Relaxed structures from a DFT study of interstitial Cl near the interface of amorphous HfO2 on amorphous In3GaZn2O8

They can include metastable forms and reference structures, such as a clean host or a free molecule. Learned potentials proposed many of the starting structures, and made any amorphous part.

A periodic cell (ClGa10Hf40In30O160Zn20, charge -1), relaxed in r2SCAN:
261
Lattice="11 0 0 0 11 0 0 0 26.6804" pbc="T T T"
O 7.915 1.009 0.062
In 1.662 9.189 0.251
O 4.342 5.732 0.436
Cl 6.966 7.28 0.399
O 3.754 0.366 0.634
Ga 0.831 4.105 0.7
O 3.361 8.182 0.791
O 10.447 5.484 0.917
In 9.68 1.885 0.955
Zn 4.675 2.021 0.994
O 0.27 7.827 1.143
O 7.132 4.697 1.48
O 7.569 9.75 1.478
In 9.779 9.43 1.818
O 0.564 2.681 1.923
In 4.558 9.707 1.919
O 0.861 10.258 1.878
O 1.898 5.08 1.983
Zn 7.271 0.532 2.169
In 3.634 6.519 2.2
In 1.859 1.037 2.329
In 8.807 5.303 2.398
Ga 0.652 6.459 2.391
O 9.321 0.435 2.504
Zn 5.789 4.033 2.54
O 8.892 7.526 2.502
O 3.477 2.353 2.557
Zn 7.034 8.213 2.601
O 6.149 2.123 2.704
O 9.115 3.185 2.854
O 5.136 7.805 3
O 2.025 7.328 3.317
O 3.117 10.532 3.279
Zn 2.897 3.939 3.426
O 5.827 10.636 3.429
O 4.557 5.056 3.566
O 10.57 5.737 3.709
Zn 4.535 1.119 3.802
In 1.612 9.238 3.877
Zn 7.692 2.444 3.966
In 10.92 3.525 4.009
O 10.458 9.228 4.017
O 0.715 1.392 4.266
O 7.867 5.656 4.329
In 9.973 0.222 4.549
In 9.293 7.423 4.602
O 7.236 8.173 4.715
In 5.697 6.576 4.758
O 7.993 0.702 4.953
O 1.81 3.855 5.005
In 6.599 9.998 5.318
O 3.627 1.467 5.456
O 7.025 3.094 5.702
O 9.762 3.675 5.728
O 3.829 6.88 5.839
Ga 8.059 4.655 5.891
O 1.877 9.118 5.939
In 1.627 1.513 6.187
In 2.598 5.256 6.355
O 6.266 5.484 6.413
O 4.747 9.723 6.389
O 10.759 0.17 6.527
O 9.831 8.004 6.519
Ga 3.412 8.443 6.694
Ga 4.258 0.455 6.865
Zn 5.467 3.559 6.901
In 7.648 1.439 6.976
Zn 0.258 9.254 6.958
O 7.471 10.355 7.194
O 5.59 1.556 7.451
O 8.747 5.371 7.495
O 0.964 5.624 7.512
O 3.791 4.159 7.587
In 10.525 4.056 7.714
O 2.708 0.434 7.821
O 0.871 2.403 7.946
Ga 9.099 7.131 7.922
O 9.075 2.336 8.127
Zn 6.475 6.016 8.21
O 3.026 8.113 8.509
In 10.389 0.637 8.566
O 7.512 7.625 8.746
O 6.356 4.028 8.825
O 0.537 9.772 8.867
Zn 1.373 6.732 9.048
In 7.039 9.74 9.112
O 10.345 7.066 9.275
Zn 2.115 2.104 9.396
In 2.647 10.002 9.444
Zn 5.427 1.325 9.451
In 4.37 4.449 9.627
O 4.908 10.409 9.6
O 7.29 1.129 9.732
O 9.095 10.053 9.724
In 8.03 3.341 9.794
O 10.033 4.276 9.825
O 5.355 6.384 9.794
O 4.003 2.447 9.923
O 2.688 5.672 10.199
Ga 10.513 8.817 10.273
O 10.463 1.261 10.518
In 3.767 7.401 10.638
O 2.289 0.555 10.731
O 1.247 7.907 10.742
Ga 9.777 5.948 10.794
In 6.995 7.098 11.074
O 6.576 9.114 11.131
O 1.658 3.046 11.185
O 7.987 5.284 11.178
In 8.594 0.566 11.266
O 9.138 7.696 11.351
O 3.456 9.18 11.575
Ga 5.093 10.15 11.583
In 10.621 3.084 11.654
O 8.499 2.698 11.788
Zn 0.774 0.403 11.87
In 3.559 1.968 11.965
O 4.066 4.111 12.072
In 2.053 4.879 12.082
O 10.825 9.711 12.067
O 5.417 0.916 12.226
O 10.873 5.284 12.167
O 5.252 6.842 12.469
In 1.377 8.359 12.782
Zn 8.082 4.252 12.916
O 8.064 10.677 13.027
In 9.143 8.804 13.137
O 10.796 1.511 13.151
Ga 4.99 5.176 13.222
O 2.274 6.501 13.418
O 2.587 0.989 13.548
O 5.185 9.863 13.626
O 6.405 4.168 13.761
O 1.214 3.9 13.921
O 10.699 7.582 13.92
O 7.68 7.646 13.993
Zn 5.826 8.046 13.952
Hf 6.359 0.423 14.202
Zn 3.38 10.376 14.339
O 9.281 4.622 14.373
Hf 0.083 5.662 14.374
Zn 9.784 0.702 14.686
Hf 1.181 2.041 14.691
O 2.263 8.781 14.678
O 4.322 5.314 14.966
O 5.214 1.943 15.057
O 0.477 10.923 15.344
O 8.077 0.429 15.385
Hf 3.126 6.979 15.367
Zn 8.297 6.718 15.533
O 10.432 2.393 15.668
Hf 5.828 3.915 15.738
O 4.895 7.985 15.652
O 1.531 5.85 15.917
O 5.831 10.741 16.11
O 2.471 2.399 16.21
O 10.038 5.987 16.224
O 7.513 2.827 16.32
O 3.096 10.751 16.269
Hf 9.293 3.892 16.368
O 6.933 5.478 16.359
Hf 1.358 9.743 16.651
Hf 4.349 1.207 16.821
O 7.678 7.957 17.013
Hf 5.836 8.938 17.171
Hf 7.822 0.946 17.304
O 4.683 3.411 17.321
O 2.514 7.847 17.28
O 10.815 8.306 17.359
O 0.148 4.102 17.564
O 9.509 10.689 17.643
Hf 0.655 6.439 17.677
Hf 2.03 3.321 17.909
O 8.645 4.668 18.136
O 5.959 1.265 18.246
O 9.25 2.08 18.236
Hf 7.083 6.01 18.341
Hf 9.057 8.811 18.328
O 5.323 7.368 18.372
O 1.3 10.694 18.44
O 4.524 9.911 18.461
O 7.261 10.045 18.498
O 3.381 1.872 18.658
O 2.195 5.173 18.719
O 0.902 2.151 19.132
Hf 10.505 0.559 19.219
Hf 3.617 8.15 19.305
Hf 5.268 2.956 19.412
Hf 10.059 3.687 19.387
O 6.002 4.787 19.36
O 10.678 5.875 19.47
O 8.334 7.194 19.485
O 1.482 7.707 19.695
O 10.046 9.476 19.981
Hf 5.977 10.704 20.04
Hf 2.534 0.652 20.087
O 6.86 2.285 20.429
O 8.662 4.495 20.607
Hf 1.547 5.787 20.631
O 3.628 6.574 20.602
O 4.534 0.974 20.714
O 9.8 1.955 20.689
O 2.743 9.674 20.676
O 5.144 9.021 20.772
O 0.657 0.172 20.979
O 0.466 4.027 21.009
O 4.315 3.578 21.102
Hf 9.328 6.314 21.115
Hf 0.732 9.055 21.187
O 7.36 10.565 21.465
O 2.327 1.884 21.729
Hf 7.608 3.325 21.91
O 0.141 6.963 21.861
Hf 0.317 2.152 22.047
Hf 4.462 5.39 22.105
O 8.116 7.604 22.137
O 6.472 4.983 22.383
O 2.349 5.566 22.499
Hf 4.033 8.964 22.498
Hf 4.188 2.042 22.692
O 2.049 8.478 22.745
Hf 8.253 9.504 22.796
O 8.912 5.27 22.923
O 5.137 7.208 22.89
O 10.28 9.412 22.852
O 4.26 10.884 23.089
O 6.259 2.233 23.178
O 8.972 2.541 23.258
O 0.417 0.782 23.623
O 4.095 3.984 23.605
Hf 7.202 6.485 23.659
O 0.503 3.283 23.768
Hf 1.514 6.812 23.821
O 7.194 8.594 24.356
O 8.628 10.861 24.395
Hf 9.724 4.219 24.477
O 3.232 1.692 24.575
O 3.946 8.868 24.604
Hf 7.541 1.686 24.694
Hf 10.752 10.23 24.739
O 0.132 5.771 24.887
O 5.761 5.801 25.022
O 3.031 6.373 25.027
O 6.078 0.316 25.127
Hf 1.195 1.912 25.157
O 8.617 6.154 25.215
O 0.571 8.273 25.158
Hf 4.074 10.812 25.22
O 8.02 3.518 25.386
O 1.896 10.575 25.404
Hf 3.884 4.399 25.552
Hf 4.673 7.443 25.87
Hf 7.357 9.891 26.076
O 10.84 0.697 26.223
O 10.604 3.221 26.175
O 2.198 3.531 26.239
Hf 10.144 7.045 26.151
O 5.262 3.192 26.346
Zn 6.75 4.624 26.327
O 9.422 9.096 26.25
O 5.371 9.418 26.58

A periodic cell (ClGa10Hf40In30O160Zn20, charge -1), relaxed in r2SCAN:
261
Lattice="11 0 0 0 11 0 0 0 26.6804" pbc="T T T"
O 7.949 1.04 0.027
In 1.803 9.136 0.08
O 4.315 5.71 0.349
Cl 6.747 7.296 0.401
O 4.42 0.277 0.722
Ga 0.818 4.028 0.726
O 3.58 8.263 0.833
O 10.455 5.438 0.888
In 9.681 1.796 0.993
Zn 5.141 2.009 1.042
O 0.433 7.738 1.035
O 6.877 9.818 1.389
O 7.179 4.692 1.483
In 2.16 0.925 1.736
O 0.646 2.48 1.821
In 9.987 9.376 1.779
O 0.961 10.158 1.816
O 1.919 5.021 1.947
In 4.752 9.669 2.047
In 3.734 6.528 2.144
Zn 7.244 0.445 2.348
O 3.601 2.32 2.427
In 8.878 5.255 2.379
Ga 0.754 6.433 2.37
O 8.953 7.577 2.382
O 9.235 0.233 2.464
Zn 5.891 4.071 2.643
Zn 7.112 8.17 2.565
O 6.297 2.165 2.725
O 9.227 3.129 2.841
O 5.208 7.776 3.077
O 3.16 10.579 3.157
Zn 2.954 3.862 3.318
O 2.117 7.323 3.277
O 4.584 5.063 3.556
O 10.606 5.763 3.66
O 5.815 10.726 3.682
Zn 4.412 1.106 3.826
In 1.712 9.263 3.806
Zn 7.797 2.45 4.004
In 10.998 3.468 4.037
O 10.558 9.183 3.993
O 7.918 5.658 4.29
O 0.639 1.43 4.357
In 10.018 0.161 4.54
In 9.367 7.415 4.552
O 7.343 8.199 4.672
In 5.726 6.593 4.775
O 1.878 3.932 4.892
O 8.086 0.715 4.98
In 6.667 9.97 5.41
O 3.571 1.438 5.503
O 7.068 3.117 5.707
O 9.797 3.736 5.72
Ga 8.103 4.686 5.887
O 3.862 6.886 5.86
O 1.936 9.164 5.899
In 1.586 1.371 6.226
In 2.623 5.248 6.305
O 6.325 5.512 6.404
O 9.881 7.959 6.499
O 4.8 9.698 6.476
O 10.749 0.081 6.565
Ga 3.433 8.444 6.708
Ga 4.272 0.44 6.882
Zn 5.501 3.561 6.887
In 7.678 1.454 6.973
Zn 0.312 9.2 6.952
O 7.551 10.367 7.243
O 5.615 1.548 7.435
O 8.758 5.359 7.527
O 1.003 5.593 7.504
O 3.832 4.177 7.554
In 10.554 4.039 7.717
O 2.732 0.395 7.863
Ga 9.123 7.125 7.913
O 0.874 2.363 7.953
O 9.102 2.332 8.133
Zn 6.508 6.006 8.219
O 3.017 8.098 8.517
In 10.37 0.59 8.582
O 7.535 7.629 8.739
O 6.367 4.021 8.817
O 0.55 9.736 8.881
Zn 1.392 6.718 9.034
In 7.05 9.733 9.135
O 10.367 7.053 9.271
Zn 5.44 1.331 9.442
Zn 2.118 2.077 9.399
In 2.652 9.979 9.474
In 4.37 4.445 9.597
O 4.934 10.412 9.614
O 7.302 1.141 9.744
In 8.045 3.338 9.788
O 10.052 4.267 9.831
O 5.367 6.377 9.79
O 9.102 10.044 9.754
O 4.006 2.445 9.918
O 2.696 5.657 10.199
Ga 10.525 8.796 10.28
O 10.47 1.25 10.525
In 3.775 7.384 10.644
O 2.296 0.545 10.751
Ga 9.789 5.939 10.789
O 1.255 7.88 10.765
In 7.001 7.085 11.081
O 1.66 3.037 11.19
O 7.995 5.276 11.17
O 6.581 9.098 11.152
In 8.6 0.572 11.282
O 9.15 7.684 11.345
O 3.467 9.172 11.571
Ga 5.099 10.149 11.583
In 10.625 3.076 11.652
O 8.505 2.7 11.792
Zn 0.773 0.396 11.881
In 3.555 1.968 11.965
O 4.051 4.102 12.083
In 2.045 4.876 12.08
O 10.826 9.703 12.077
O 5.415 0.917 12.232
O 10.869 5.279 12.178
O 5.232 6.834 12.461
In 1.362 8.347 12.796
Zn 8.081 4.252 12.912
O 8.049 10.67 13.029
In 9.131 8.801 13.126
O 10.784 1.506 13.158
Ga 4.98 5.17 13.217
O 2.249 6.489 13.44
O 2.581 0.995 13.558
O 5.174 9.868 13.639
O 6.398 4.164 13.751
O 1.202 3.899 13.928
O 7.661 7.621 13.945
O 10.678 7.576 13.935
Zn 5.812 8.046 13.935
Hf 6.34 0.436 14.195
Zn 3.367 10.379 14.346
O 9.261 4.631 14.383
Hf 0.071 5.655 14.384
Zn 9.767 0.711 14.701
Hf 1.166 2.042 14.691
O 2.249 8.781 14.687
O 5.186 1.957 15.049
O 4.313 5.316 14.964
O 0.462 10.928 15.346
O 8.05 0.447 15.372
Hf 3.105 6.967 15.369
Zn 8.29 6.708 15.489
O 4.87 7.988 15.63
O 10.416 2.406 15.675
Hf 5.81 3.915 15.725
O 1.514 5.838 15.941
O 5.813 10.779 16.131
O 2.452 2.409 16.216
O 10.014 5.986 16.24
O 7.483 2.825 16.322
O 6.941 5.471 16.329
O 3.083 10.764 16.28
Hf 9.264 3.895 16.383
Hf 1.345 9.745 16.642
Hf 4.322 1.243 16.822
O 7.633 7.968 16.956
Hf 5.795 8.944 17.148
Hf 7.769 0.946 17.295
O 4.669 3.42 17.311
O 2.505 7.846 17.282
O 10.796 8.314 17.34
O 0.111 4.104 17.582
O 9.463 10.707 17.6
Hf 0.628 6.444 17.694
Hf 1.99 3.337 17.907
O 9.201 2.08 18.241
O 8.605 4.654 18.157
O 5.917 1.283 18.288
Hf 7.062 6.022 18.299
Hf 9.014 8.826 18.259
O 5.293 7.373 18.357
O 1.253 10.687 18.433
O 4.481 9.888 18.469
O 7.209 10.041 18.467
O 3.353 1.905 18.668
O 2.174 5.179 18.74
O 0.873 2.139 19.11
Hf 10.453 0.566 19.198
O 5.96 4.83 19.315
Hf 3.575 8.118 19.287
Hf 5.223 3.017 19.431
Hf 10.02 3.674 19.407
O 8.332 7.205 19.417
O 10.644 5.848 19.478
O 1.434 7.683 19.658
O 9.957 9.508 19.932
Hf 5.88 10.696 19.992
Hf 2.476 0.677 20.063
O 6.802 2.417 20.472
O 8.649 4.498 20.649
O 2.686 9.682 20.616
O 4.482 0.976 20.742
O 9.789 1.941 20.683
Hf 1.49 5.776 20.654
O 3.594 6.605 20.662
O 5.071 9.002 20.814
O 0.611 0.173 20.962
O 0.456 3.989 21.019
O 4.255 3.667 21.126
Hf 9.264 6.334 21.084
Hf 0.65 9.064 21.108
O 7.287 10.624 21.362
O 2.284 1.877 21.723
O 0.058 6.99 21.82
Hf 7.511 3.434 21.972
O 7.961 7.574 22.03
Hf 0.282 2.125 22.069
Hf 4.383 5.447 22.204
O 6.4 5.158 22.357
Hf 3.864 9.063 22.437
O 2.246 5.638 22.537
Hf 8.171 9.474 22.629
Hf 4.149 2.074 22.691
O 1.896 8.564 22.674
O 10.153 9.442 22.726
O 8.883 5.321 22.971
O 6.195 2.325 23.201
O 8.932 2.583 23.249
O 4.289 10.825 23.176
O 4.692 7.398 23.26
O 4.013 4.008 23.607
O 0.503 0.646 23.683
O 0.46 3.232 23.773
Hf 7.302 6.502 23.765
Hf 1.464 6.934 23.836
O 7.423 8.527 24.296
O 8.486 10.864 24.298
O 3.2 1.71 24.492
Hf 9.737 4.211 24.499
Hf 7.494 1.769 24.736
Hf 10.416 10.259 24.675
O 0.054 5.874 24.834
O 5.745 5.808 24.926
O 3.087 9.001 24.965
O 2.843 6.267 25.082
O 0.395 8.44 25.132
O 6.045 0.474 25.187
Hf 1.162 1.856 25.221
O 8.578 6.117 25.341
Hf 4.067 10.872 25.304
O 8.002 3.593 25.378
Hf 3.844 4.318 25.586
Hf 4.483 7.416 25.635
O 5.365 9.245 25.714
Hf 7.229 9.905 26.001
O 10.719 0.58 26.144
O 10.583 3.157 26.172
Hf 10.11 7.062 26.195
O 2.185 0.245 26.283
O 5.326 3.191 26.274
O 2.176 3.454 26.255
Zn 6.723 4.721 26.336
O 9.257 9.092 26.389

A periodic cell (ClGa10Hf40In30O160Zn20, charge -1), relaxed in r2SCAN:
261
Lattice="11 0 0 0 11 0 0 0 26.6804" pbc="T T T"
O 5.178 3.447 0.07
In 1.631 9.345 0.239
O 4.105 5.895 0.269
O 4.971 0.116 0.538
Ga 0.76 4.09 0.728
O 3.364 8.346 0.735
O 10.438 5.473 0.91
Zn 4.756 1.892 1.085
In 9.264 2.188 1.087
O 7.816 3.832 1.135
O 0.321 7.83 1.084
Cl 6.695 6.318 1.296
O 7.472 9.696 1.466
In 9.708 9.485 1.796
O 0.374 2.726 1.94
O 0.704 10.253 1.927
Zn 5.958 4.002 2.032
O 1.892 5.083 1.953
In 4.597 9.624 1.95
In 3.621 6.589 2.124
Zn 7.133 0.428 2.318
In 1.631 1.075 2.287
O 3.36 2.236 2.432
In 8.8 5.217 2.413
Ga 0.658 6.474 2.363
O 9.167 0.492 2.461
O 8.962 7.569 2.451
Zn 7.05 8.199 2.636
O 6.11 2.13 2.749
O 5.045 7.859 3.079
O 3.031 10.563 3.076
O 9.112 3.171 3.214
Zn 3.034 3.935 3.286
O 4.71 5.003 3.27
O 2.018 7.361 3.281
O 5.748 10.617 3.546
O 10.568 5.766 3.685
Zn 4.375 1.051 3.776
In 1.565 9.267 3.832
Zn 7.54 2.449 4.065
In 10.975 3.59 4.109
O 10.407 9.287 4.066
O 0.668 1.404 4.286
O 7.876 5.634 4.318
In 9.892 0.289 4.515
In 9.309 7.433 4.564
In 5.686 6.474 4.673
O 7.238 8.141 4.677
O 1.926 3.913 4.865
O 7.923 0.674 5.003
In 6.582 9.933 5.374
O 3.53 1.357 5.46
O 7.072 3.097 5.836
O 9.841 3.799 5.832
O 3.807 6.83 5.781
Ga 8.098 4.668 5.923
O 1.876 9.156 5.901
In 1.563 1.353 6.226
In 2.596 5.209 6.339
O 6.266 5.497 6.391
O 4.733 9.666 6.426
O 10.697 0.148 6.524
O 9.828 7.938 6.517
Ga 3.386 8.389 6.651
Ga 4.228 0.399 6.873
Zn 5.483 3.552 6.936
Zn 0.223 9.23 6.908
In 7.627 1.387 7.045
O 7.468 10.3 7.235
O 5.553 1.509 7.444
O 0.988 5.59 7.531
O 3.797 4.138 7.59
O 8.679 5.349 7.594
In 10.545 4.044 7.788
O 2.696 0.377 7.862
Ga 9.094 7.108 7.943
O 0.865 2.352 7.957
O 9.074 2.309 8.16
Zn 6.479 5.995 8.201
O 3.002 8.07 8.477
In 10.369 0.605 8.582
O 6.331 4.002 8.846
O 7.51 7.609 8.781
O 0.505 9.738 8.839
Zn 1.392 6.734 9.036
In 7.018 9.706 9.145
O 10.355 7.039 9.288
Zn 5.395 1.284 9.446
Zn 2.114 2.044 9.399
In 2.61 9.932 9.461
In 4.348 4.428 9.63
O 4.89 10.367 9.628
O 7.264 1.106 9.725
O 9.079 10.034 9.75
In 8.019 3.336 9.798
O 5.349 6.362 9.791
O 3.987 2.421 9.93
O 10.039 4.25 9.862
O 2.679 5.66 10.22
Ga 10.502 8.799 10.271
O 10.455 1.232 10.537
O 2.283 0.505 10.743
In 3.778 7.375 10.662
O 1.27 7.939 10.726
Ga 9.78 5.931 10.808
In 6.996 7.072 11.067
O 1.652 3.012 11.196
O 7.989 5.263 11.185
O 6.568 9.086 11.167
In 8.572 0.555 11.267
O 9.142 7.676 11.356
O 3.46 9.142 11.621
Ga 5.082 10.127 11.6
In 10.615 3.055 11.667
O 8.488 2.68 11.792
Zn 0.764 0.379 11.879
In 3.549 1.942 11.966
O 4.056 4.085 12.079
In 2.045 4.851 12.09
O 10.819 9.687 12.079
O 5.41 0.895 12.236
O 10.871 5.27 12.184
O 5.246 6.818 12.469
In 1.375 8.341 12.785
Zn 8.085 4.236 12.922
O 8.046 10.661 13.026
In 9.135 8.792 13.135
O 10.79 1.488 13.166
Ga 4.984 5.154 13.218
O 2.262 6.483 13.428
O 2.584 0.968 13.555
O 5.187 9.852 13.659
O 6.401 4.148 13.754
O 1.21 3.885 13.928
O 10.692 7.564 13.93
Zn 5.821 8.027 13.947
O 7.674 7.624 13.977
Hf 6.356 0.417 14.199
O 9.271 4.613 14.389
Hf 0.077 5.644 14.383
Zn 3.378 10.363 14.351
Zn 9.789 0.691 14.714
Hf 1.179 2.024 14.69
O 2.259 8.767 14.69
O 4.323 5.303 14.966
O 5.205 1.94 15.054
O 8.072 0.421 15.376
Hf 3.119 6.96 15.371
O 0.488 10.919 15.364
Zn 8.304 6.698 15.507
O 4.888 7.971 15.65
O 10.437 2.395 15.674
Hf 5.827 3.903 15.728
O 1.529 5.823 15.93
O 5.843 10.766 16.147
O 2.484 2.387 16.196
O 10.028 5.973 16.243
O 7.5 2.809 16.316
O 6.956 5.456 16.342
O 3.116 10.74 16.288
Hf 9.279 3.874 16.392
Hf 1.378 9.721 16.651
Hf 4.351 1.224 16.827
O 7.651 7.952 16.98
Hf 5.816 8.933 17.165
Hf 7.794 0.929 17.297
O 4.686 3.412 17.315
O 2.516 7.827 17.282
O 10.815 8.296 17.349
O 0.135 4.095 17.579
O 9.486 10.684 17.608
Hf 0.649 6.429 17.681
Hf 2.019 3.317 17.882
O 9.24 2.072 18.207
O 8.623 4.637 18.172
O 5.953 1.282 18.29
Hf 7.084 6.013 18.311
Hf 9.038 8.808 18.28
O 5.322 7.381 18.392
O 4.51 9.891 18.495
O 7.234 10.028 18.487
O 1.301 10.653 18.451
O 3.373 1.892 18.654
O 2.212 5.155 18.72
O 0.908 2.119 19.082
Hf 10.498 0.548 19.183
O 5.974 4.83 19.324
Hf 3.618 8.131 19.341
Hf 5.249 3.006 19.432
Hf 10.045 3.65 19.401
O 8.368 7.181 19.432
O 10.684 5.836 19.478
O 1.485 7.676 19.685
O 10.008 9.477 19.944
Hf 5.91 10.691 20.013
Hf 2.512 0.679 20.074
O 6.853 2.458 20.465
O 9.829 1.904 20.634
Hf 1.538 5.73 20.615
O 4.532 1.032 20.699
O 8.696 4.483 20.679
O 3.636 6.588 20.66
O 2.728 9.692 20.673
O 5.103 9.026 20.87
O 0.641 0.163 20.97
O 0.465 3.956 21.018
O 4.295 3.678 21.139
Hf 9.306 6.312 21.1
Hf 0.71 9.055 21.119
O 7.343 10.632 21.367
O 2.301 1.9 21.71
O 0.121 6.933 21.835
Hf 7.531 3.444 21.989
O 8.002 7.548 22.03
Hf 0.277 2.092 22.073
Hf 4.413 5.47 22.221
O 6.426 5.14 22.409
O 2.274 5.546 22.488
Hf 3.908 9.101 22.546
Hf 8.231 9.448 22.598
Hf 4.156 2.127 22.656
O 1.963 8.524 22.726
O 10.241 9.342 22.709
O 8.912 5.339 23.019
O 9.067 2.499 23.114
O 4.197 10.998 23.073
O 6.221 2.244 23.151
O 4.848 7.355 23.235
O 0.624 0.624 23.687
O 4.112 4.034 23.667
Hf 1.38 6.839 23.732
O 0.507 3.191 23.802
Hf 7.286 6.533 23.792
O 7.365 8.575 24.246
O 8.651 10.823 24.186
Hf 9.789 4.122 24.436
Hf 7.587 1.579 24.553
O 3.278 1.807 24.582
Hf 10.536 10.195 24.634
O -0.001 5.838 24.829
O 3.618 9.152 24.752
O 6.145 0.15 24.896
O 2.84 6.276 24.909
O 7.928 3.507 25.042
O 5.806 5.847 25.07
Hf 4.123 0.033 25.229
O 0.581 8.423 25.163
Hf 1.176 1.799 25.299
O 8.486 6.212 25.456
Hf 3.776 4.394 25.622
Hf 4.491 7.435 25.586
Hf 7.318 9.856 26.046
O 10.868 0.445 26.137
O 10.503 3.102 26.172
Zn 6.938 4.633 26.223
Hf 10.138 7.067 26.204
O 9.298 9.037 26.241
O 2.099 3.508 26.263
O 2.374 0.271 26.392
O 5.813 8.652 26.423
O 7.939 0.993 26.53
